Calculated properties

Within DD-r2SCAN, a silicon vacancy in zinc-blende SiGe (atomically ordered alloy, net magnetization 1 μB/cell (q = +1), 0 μB/cell (q = 0)) (remark: the spin is unsure; a lower electronic state was found; from an extrapolated curve; such barriers missed their lab check, and real ones can be far lower) is found to have a classical hole capture barrier at charge 0 from the configuration coordinate diagram of 0.00 eV and a Marcus barrier for valence-band hole capture by the 0 charge state of 0.00 eV. Within r2SCAN+SOC + Boltzmann transport with a constant relaxation time, NiZrH (No. 63) (r²SCAN geometry, a < c < b setting) (remark: the same calculation in r2SCAN missed its lab check on Hall coefficients for a constant mean free path; so anisotropic that a polycrystal's value can lie far from the mean) is found to have a low-field ordinary Hall constant at 295 K for a field applied along the a direction (positive if hole-like) of -0.582 ×10⁻¹⁰ m³/C, an ordinary RH (B ∥ b, B → 0, 295 K) of 0.370 ×10⁻¹⁰ m³/C, an initial slope dρ_H/dB of the ordinary Hall resistivity at 295 K for B ∥ c (negative if electron-like) of 2.41 ×10⁻¹⁰ m³/C and a direction-averaged ordinary low-field Hall coefficient RH at 295 K (negative for electrons) of 0.732 ×10⁻¹⁰ m³/C. thermal ALD of ruthenium films on Ru(0001) from RuOF4, with (CH3)3CNH2 as the second reactant (doses: 10 Pa for 2 s then 100 Pa for 10 s, with 5 s purges) was studied in a mean-field microkinetic model on r2SCAN+rVV10//rev-vdW-DF2 (worse than guessing on published processes) (remark: this model missed its lab check; no growth of Ru, with solid RuO2 favoured; that may be false, as this functional puts deposition too far uphill), where its net Ru GPC at 200 °C equals 0.00 atoms/nm², its net Ru GPC at 300 °C equals 0.00 atoms/nm² and its net Ru GPC at 400 °C equals 0.00 atoms/nm². Within ωB97M-V/SMD//B3LYP-D4, the second intermediate in the aqueous cleavage of the Si-N bond of Si(OH)3-NHSiH3 (a cluster model of silicon nitride) by NH2OH (by its O) (3 further explicit waters, etchant at 1 mol/L, associative path; at this point: adduct) is found to have a Si-N Wiberg bond order (bond to the leaving group) of 0.37, a q_IAO(central Si) of 1.85 e and an IAO partial charge of the leaving nitrogen atom of -0.94 e. Within r2SCAN meta-GGA, an In atom (bonded to 5 O at 2.05 to 2.25 Å) in am-InGaZnO4 (pristine, quenched model 5) (remark: such values missed their lab check, which had only other elements; a learned potential made the glass) is found to have an indium-115 quadrupolar coupling C_Q of -177 MHz and a quadrupole asymmetry parameter η of 0.21. The reaction GaCH3(g) + H* → GaH(CH3)* (insertion in a surface bond) at a surface Si atom on (2×1) phase of H-capped Si(001) (simulation cell of area 2.36 nm²) was studied in HSE06-D3(BJ)//r2SCAN+rVV10 with a ωB97M-V cluster correction (remark: not checked against measurements), where its adsorption energy prior to reaction (negative values indicate binding) equals -0.48 eV and its energy of reaction from isolated reactants to product equals -1.09 eV. the carbon-depositing step CH3C* → CH3* + C* on the (111) face of copper was studied in harmonic transition-state theory on r2SCAN+rVV10//rev-vdW-DF2 (remark: the same calculation in rev-vdW-DF2 missed its lab check on barriers), where its decadic logarithm of the forward rate coefficient in s⁻¹ at 200 °C equals -11.2, its decadic logarithm of the forward rate coefficient in s⁻¹ at 300 °C equals -6.9, its decadic logarithm of the forward rate coefficient in s⁻¹ at 400 °C equals -4.0 and its log10 of the reverse rate constant in s⁻¹ at 300 °C, per site at unit coverages equals 7.1. A native silicon interstitial in β-Si3N4 (charge +1, spin 1/2, about S6 symmetry, nucleus: N with 3 Si at 1.75 to 1.77 Å, 2.52 Å from the atom with the most spin, mean of 6 alike) was studied in r2SCAN on HSE06 geometries (remark: in a test radical the isotropic part was over 25% off the all-electron value), where its ¹⁴N Fermi contact hyperfine constant equals 3.15 MHz and its b(¹⁴N) in A∥ = a + 2b equals 1.15 MHz. SiCl2N(CH3)2(a) → SiClN(CH3)2(a) + Cl(a) on CoSi(100)-Co/Si was studied in optB88-vdW//rev-vdW-DF2 (remark: not checked against measurements), where its reaction energy relative to isolated adsorbed species, without coadsorbate interactions equals 0.37 eV. an isolated slab with 6 metal-atom layers built from bulk P42/nmc HfO2 in the (101) orientation (indexed on a 3.6 × 3.6 × 5.2 Å cell, 1×2 cell, bare, doped with 2 Al for Hf and 1 O vacancy per 89 Å² cell, dopants in the middle layers) was studied in r2SCAN+rVV10 (remark: not checked against measurements; the doped film is only metastable; the k-mesh can miss a band edge), where its ionisation potential referenced to the higher of the two faces' vacuum levels equals 7.25 eV, its ionization energy of the surface with the lower vacuum level equals 7.06 eV, its electron affinity (EA) at the higher-vacuum-level face equals 2.67 eV, its electron affinity of the surface with the lower vacuum level equals 2.48 eV and its theoretical energy band gap (counting any surface states) equals 4.58 eV. A beryllium dopant on an aluminum site in α-Al2O3 (charge state +3, off-center Be, free-carrier scattering neglected, defect concentration 1×10²⁰ cm⁻³, directionally averaged) was studied in r2SCAN + T-matrix and Boltzmann transport (remark: this method missed its lab check on dopants that give free carriers; the defect's scattering is probably a little low), where its suppression of the phonon thermal conductivity at 300 K equals 26 % and its excess thermal resistivity at 300 K equals 9.1 m K/kW. Within LAK, L21 AlScCu2 (remark: not checked against measurements) is found to have a Fermi surface area (both spin channels included) of 23.7 Å⁻², an average Fermi velocity of 6.70 ×10⁵ m/s and a N(EF) of 0.351 states/(eV atom). Within HSE06 + transition-state theory with a kT/h prefactor, an O vacancy near the interface of amorphous SiO2 on amorphous InGaZnO4 (model 2) (2.3 Å into the amorphous InGaZnO4 from interface 1, total charge +1, reaction: H in the O vacancy → the vacancy + H on a nearby anion) (remark: one path at one site in one model; may include a change elsewhere in the stack; not checked against measurements) is found to have an order of magnitude, log10(k/s⁻¹), of the forward rate with zero-point vibrational energy correction at 125 °C of -5.3 and an order of magnitude, log10(k/s⁻¹), of the forward rate with zero-point vibrational energy correction at 400 °C of 2.3. An ordered monolayer of the amine C6H7N (R-NH2 → RNH2*, R = phenyl) on clean monoclinic HfO2(-111) was studied in r2SCAN+rVV10 on rev-vdW-DF2 geometries (remark: this kind of calculation missed its lab check; at one density or more, protons moved, so the layer isn't quite the equation's product), where its surface coverage giving the lowest energy per molecule, out of 2.29 and 4.58 equals 2.29 molecules/nm². Within r2SCAN meta-GGA, interstitial H (charge -1; with two electrons trapped on metals) in amorphous In-Ga-Zn-O (In:Ga:Zn = 2:1:3) (remark: not checked against measurements; a learned potential made the glass; without the cell's charged background, about 0.2 eV higher per unit of positive charge; with the core hole its sign may differ; most sites may ionize in a larger cell; most sites include a lasting rearrangement of the glass; most sites are probably less stable than at charge +1) is found to have a mean of 8 per-site averages of the initial-state O 1s XPS binding energy shift for non-hydroxyl oxygen within 4 Å of the defect, with respect to the same atoms in its absence of -0.10 eV, an initial-state O 1s binding energy shift (averaged over non-hydroxyl O within 4 Å of the defect, relative to the same atoms in the defect-free structure, minimum of 8 sites) of -0.21 eV and an initial-state O 1s binding energy shift (averaged over non-hydroxyl O within 4 Å of the defect, relative to the same atoms in the defect-free structure, maximum of 8 sites) of -0.02 eV. O trapped at a vacancy of Ta in TaC (Fm-3m) (O next to 5 Ta, host C displaced off the lattice sites, including the vacancy's formation, O taken from O2 gas, removed Ta referred to the pure element) was studied in r2SCAN+rVV10 on rescaled r2SCAN geometries (remark: not checked against measurements), where its E_sol (no ZPE) equals 2.57 eV and its solution energy including r2SCAN zero-point energy equals 2.58 eV.